RPBE at r²SCAN's lattice run on silicon (Si), Sb–H defect pair (Sb_Si–H_i), charge 0, C3v symmetry, local vibrational mode: the highest of 2, mainly a stretch of Si-H finished: harmonic wavenumber for a supercell of 64 lattice sites with single-k-point sampling = 1603 1/cm
r²SCAN+rVV10 run on amorphous SiO2 with 4.1 OH per nm², band of the scissor of CH2 bonded to C and N (mixed with the antisymmetric deformation of CH3 bonded to C; the lower in wavenumber of 2 such; one mode per cell) at the reacting site before the step O-H* + O-Hf(NEtMe)3* → (O)2Hf(NEtMe)2* + HNEtMe (earlier: Hf(NEtMe)4 binds at O-H and loses NEtMe as HNEtMe), 1.5 nm² cell (remark: such values missed their lab check in r2SCAN+rVV10; one small patch, and a learned potential made the glass) finished: band position (harmonic approximation) = 1462 1/cm, harmonic freq. (deuterated, H → D) = 1060 1/cm